{"compound": "Au1 Sn4", "space_group": "I4₁/a", "method": "BEEF-vdW", "electronic DOS in a window of about ±0.2 eV centered on the Fermi energy [states/eV per atom]": 0.503}
{"compound": "As2 B3 Ga2 N3", "space_group": "Cm", "method": "PET-OMat-S (machine-learned potential)", "formation energy [eV per atom]": -0.06}
{"compound": "La2 P2 Pt1 Rh1", "space_group": "P6̄m2", "system": "(112̄0) surface plane, 8.3 Å film", "method": "LDA", "WF [eV]": 3.93}
{"compound": "Ag12 Ba1", "space_group": "C2/m", "method": "PBEsol", "remark": "doubtful", "electronic DOS in a window of about ±0.4 eV centered on the Fermi energy [states/eV per atom]": 0.274}
{"compound": "HfZrCoSi2", "space_group": "C2/m", "system": "(010) surface, 3.8 Å film", "method": "r²SCAN", "calculated VBM–CBM gap [eV]": 0.00}
{"compound": "Fr2Se", "space_group": "Fm-3m", "system": "(110) surface, 14.9 Å film", "method": "HSEsol", "IP [eV]": 3.49}
{"compound": "ordered Sc₀.₂In₀.₈N", "space_group": "I4/m", "system": "(100) surface plane, 10.9 Å film", "method": "HSE06", "calculated minimum vertical band gap [eV]": 1.319}
{"compound": "As2 K2 Pt1", "space_group": "Cmcm", "system": "(100) surface plane, 9.5 Å film", "method": "PBEsol", "surface energy σ [J/m2]": 0.34}
{"compound": "Au1 Ni2 Sn4", "space_group": "R3̄m", "system": "Pd_Au center, 1 in 4", "method": "optB88-vdW", "remark": "doubtful: it includes the strain energy of another functional's geometry", "energy of substitution [eV]": -0.48}
{"compound": "Co3 Mo4", "space_group": "Cmmm", "method": "r²SCAN", "lattice parameter a [Å]": 4.728, "cell length b [Å]": 8.190, "unit-cell parameter c [Å]": 4.739}
{"compound": "chalcopyrite CdSnP2", "space_group": "I-42d", "system": "Mg substituting for Sn, 1 in 8", "method": "LDA", "remark": "doubtful: it includes the strain energy of another functional's geometry", "energy of substitution [eV]": 0.66}
{"compound": "PbF3", "space_group": "Fm-3m", "system": "(001) surface, 4.5 Å film", "method": "HSE06", "IP [eV]": 9.25}
{"compound": "ordered InP₀.₅As₀.₅", "space_group": "Pmn2₁", "system": "(110) surface plane, 8.2 Å film", "method": "HISS", "calculated VBM–CBM gap [eV]": 1.47}
{"compound": "At2 Cd1", "space_group": "R3̄m", "system": "sheet, 1 layer", "method": "r2SCAN+D3(BJ)", "energy of cleavage [J/m2]": 0.22}
{"compound": "C1 N3 Ti2 V2", "space_group": "R3̄m", "system": "(112̄0) surface plane, 7.4 Å film", "method": "v2-sregTM", "WF [eV]": 3.70}
{"compound": "KSrRhH6", "space_group": "F-43m", "method": "LDA", "electron effective mass m* [mₑ]": 0.58}
{"compound": "S8 Zr5", "space_group": "R3̄m", "system": "V_S× center (4-fold site), 26-atom cell, Zr-rich", "method": "HSE06", "remark": "doubtful: it includes the strain energy of another functional's geometry", "formation enthalpy [eV]": 1.03}
{"compound": "Al2 Au2 Ba1 Mg1", "space_group": "P3̄m1", "method": "HSE06", "electronic DOS in a window of about ±0.2 eV centered on the Fermi energy [states/eV per atom]": 0.338}
{"compound": "ZrTeS4", "space_group": "C2/m", "system": "sheet, 2 layers", "method": "GLLB-SC", "reciprocal of the direction-averaged inverse hole effective mass [mₑ]": 0.342}
{"compound": "Ca2 Sn1 Te3", "space_group": "P3̄m1", "system": "(112̄0) surface plane, 4.5 Å film", "method": "HISS", "calculated minimum vertical band gap [eV]": 2.921}
{"compound": "Ni1 Sn1 Y1", "space_group": "P6̄2m", "system": "(101̄0) surface plane, 6.2 Å film", "method": "PET-OMat-S (machine-learned potential)", "surface energy σ [J/m2]": 1.22}
{"compound": "F1 O3 Se1 Y1", "space_group": "P2₁/m", "system": "(010) surface plane, 3.5 Å film", "method": "r²SCAN", "calculated minimum vertical band gap [eV]": 4.749}
{"compound": "LaZn3N3", "space_group": "P63/mmc", "system": "Ga substituting for Zn (4-fold site), 1 in 18", "method": "r²SCAN", "lattice parameter a [Å]": 3.482, "unit-cell parameter c [Å]": 17.72, "average distance from the impurity site to the 4 nearest atoms [Å]": 2.026, "atomic volume change ΔΩ/Ω0 [%]": -0.389}
{"compound": "Mg3 N4 Sn1 Sr1", "space_group": "Cm", "method": "r²SCAN", "lattice parameter a [Å]": 12.07, "cell length b [Å]": 3.453, "unit-cell parameter c [Å]": 8.524}